compound & system & functional & non-local van der Waals contribution to the adsorption energy [eV] \\
\hline
InMe3 adsorbed on bare diamond(100), with symmetric dimers (2×1) & coverage 0.99 per nm², reacted: split into InCH3 (on C) and 2 × CH3 (on C), 2 In-C bonds opened & r2SCAN+rVV10 & -0.63 \\